First-principles data

PbYCl5 in Cc / r²SCAN+rVV10 / formation energy -2.2 eV/atom